Crystal, Space group, Functional, Volume [Å³/atom]
Ag3Ga, P-6m2, r2SCAN, 17.1